Simulation summary

## atomic Br adsorbed on Si-terminated C54-TiSi2(111) precovered with 8.8 Br per nm², slab cell with a surface area of 1.36 nm²
rev-vdW-DF2 results
remark: the surface itself rearranges; the layer has a lower arrangement that the search missed; the search may have missed a lower arrangement of the layer; may include a further rebuilding of the surface; the layer is metastable
nearest-neighbour Br_ads–Ti_surf distance: 2.64 Å
nearest-neighbour Br_ads–Si_surf distance: 2.67 Å

## TiBr4 on clean anatase TiO2(101), molecular adsorption, coverage 0.86 nm⁻²
r2SCAN+rVV10 results
shortest interfacial Br-Ti bond, adsorbate Br to substrate Ti: 2.56 Å
shortest interfacial Ti-O bond, adsorbate Ti to substrate O: 1.92 Å
largest change in Br-Ti bond length on adsorption: 0.378 Å

## Br adatom on a bare TiN(100) slab, areal density of adsorbates: 0.86 nm⁻²
RPBE results
shortest interfacial Br-Ti bond, adsorbate Br to substrate Ti: 2.59 Å